Computed values

## Ba2H3I (P-3m1), (11-22)-oriented surface
r2SCAN+rVV10 results
E_surf: 0.53 J m⁻²

## KCuSe2 (Pmmm), (021) surface
r2SCAN+rVV10 results
electron work function: 3.62 eV